Task: estimate the r2SCAN result for TiMnAl2 (space group P4/mmm) (remark: the magnetic order is undecided).
Answer: largest atomic magnetic moment 3.15 μ_B, magnetisation μ_0M 0.60 T, abs((N_↑ − N_↓)/(N_↑ + N_↓)) at E_F 30 % and FM stabilisation energy against the most favourable competing order 3 meV per magnetic atom

Task: estimate the HSE06 result for AgZnPO4 (silver zinc phosphate) (space group #82).
Answer: calculated direct gap E_g^dir 4.43 eV

Task: estimate the r2SCAN result for BePd3 (space group #62).
Answer: volume per atom 13 Å3/atom

Q: What does r2SCAN+D4 give for AgBr6CuTe (space group #146) (remark: or more)?
A: The largest principal effective mass of holes is 50 mₑ.